Formula	System	Functional	Remark	Initial-state Zn 1s binding-energy shift (relative to its element's mean in the defect-free film) [eV]	Initial-state Zn 1s binding-energy shift (relative to the same atom without the defect) [eV]
amorphous InGaZnO4	Zn atom (bonded to 4 O; 3.63 Å from the defect) at an O vacancy holding one H (charge -1; as H on metal; the missing O was bonded to 1 In, 1 Ga and 1 Zn; nearest metals Ga at 1.4 Å, In at 1.7 Å, Zn at 2.2 Å, Zn at 3.3 Å and In at 3.5 Å)	r2SCAN	not checked against measurements; a learned potential made the glass; metals trap two of the electrons, and in HSE06 such forms are almost never as stable as charge +1; without the cell's charged background, about 0.2 eV higher per unit of positive charge; with the core hole its sign may differ	-0.24	0.09